Calculated properties

Within r2SCAN, CLa$_{2}$ (P$\bar{3}$m1, No. 164) (keeping the Y$_{2}$C lattice) is found to have an electronic density of states near the Fermi level (within about 0.2 eV) of 0.416 states/eV per atom, a mean carrier speed at the Fermi energy of 2.961 10⁵ m/s, a direction-averaged ω$_{p}$ of 2.156 eV, a ħω_p,ab of 2.018 eV, a Drude plasma frequency for light polarized along c of 2.409 eV and a directionally averaged resistivity–mean free path product of 45.62 10⁻¹⁶ Ω m².

Within BEEF-vdW, Mg2AgZn2Hg (C2/m) is found to have an electronic density of states near the Fermi level (within about 0.2 eV) of 0.295 states/eV per atom.